ωB97X-D3(BJ) run on gas-phase insertion Pt(MeCp)(CH3)3 + SiF2 → Pt(SiF2CH3)(MeCp)(CH3)2 finished: Pt-C distance (broken bond, in the product) = 3.45 Å, Pt-C Mayer bond order (broken bond, in the product) = 0.02, Pt-Si distance (new bond in the product) = 2.26 Å, Pt-Si Mayer bond order (new bond in the product) = 0.96, Si-C distance (new bond in the product) = 1.85 Å, Si-C Mayer bond order (new bond in the product) = 1.12
ωB97X-D3(BJ) run on the transition state of the gas-phase protolysis Pt(CH3O)(CH3)(cod) + CH3OH → Pt(CH3O)2(cod) + CH4, singlet path; cod: 1,5-cyclooctadiene finished: Pt-C distance (breaking bond) = 2.44 Å, Pt-C Mayer bond order (breaking bond) = 0.47, H-O distance (breaking bond) = 1.25 Å, H-O Mayer bond order (breaking bond) = 0.40, Pt-O distance (forming bond) = 2.26 Å, Pt-O Mayer bond order (forming bond) = 0.30
ωB97X-D3(BJ) run on the gas-phase insertion Pt(CH3)2(cod) + SiHCl → Pt(SiHClCH3)(CH3)(cod), cod: 1,5-cyclooctadiene finished: Pt-C distance (broken bond, in the product) = 3.49 Å, Pt-C Mayer bond order (broken bond, in the product) = 0.00, Pt-Si distance (new bond in the product) = 2.29 Å, Pt-Si Mayer bond order (new bond in the product) = 0.93, Si-C distance (new bond in the product) = 1.87 Å, Si-C Mayer bond order (new bond in the product) = 1.12